Calculated properties

r²SCAN gives the (30-32)[1-210] symmetric tilt grain boundary in AlB2-type TiB2 a shortest boron-boron distance of 1.68 Å, a closest B-Ti approach of 2.25 Å and a shortest titanium-titanium distance of 2.66 Å.